crystal	space group	case	functional	result
Zn4P6N12Se	I-43m	-	r²SCAN	peak center of the strongest Raman line 732 1/cm; Raman peak area percent (strongest line) 60; scattering efficiency of the strongest Raman-active phonon 77 ×10⁻⁹ per cm per sr; Raman efficiency (total) 130 ×10⁻⁹ per cm per sr; average high-frequency dielectric constant ε_∞ 4.30
VOBr	Pmmn	-	r2SCAN+U+rVV10	upper limit of the phonon spectrum 710 1/cm; ω_LO,max at Γ 688 1/cm; average phonon frequency 279 1/cm; Debye temperature from the first moment of the phonon density of states 536 K; width of the widest forbidden frequency range between phonon bands 0 1/cm; zero-point energy correction 52.0 meV per atom
Pt4MgLa	F-43m	-	r²SCAN	Drude plasma energy 4.4 eV; rms Fermi velocity √⟨v_F²⟩ 0.59 ×10⁶ m/s; electronic density of states N(E_F) for both spin directions 0.40 per eV per atom; λ 0.54; transport electron-phonon coupling constant 0.54; phonon energy at 50% of the integrated transport EPC strength λ_tr 6.0 meV
SnAg2Te2Se	Cmc2_1	hole-type charge carriers	HSE06 + spin-orbit coupling	(S²σ/τ)_max at room temperature 6.7 ×10¹⁰ W/(m K² s); (S²σ/τ)_max at T = 600 K 17 ×10¹⁰ W/(m K² s); (S²σ/τ)_max at T = 900 K 25 ×10¹⁰ W/(m K² s)